Q: What does DFT-r2SCAN give for the AgPbAsS3(0 0 1) surface (P21/c) (t_film = 7.3 Å)?
A: The ionization potential is 5.3 eV.

Task: estimate the AM05 result for the ordered Mg0.2Hg0.8Se(1 0 0) surface (I-4m2) (t_film = 4.3 Å).
Answer: ionization potential 5.4 eV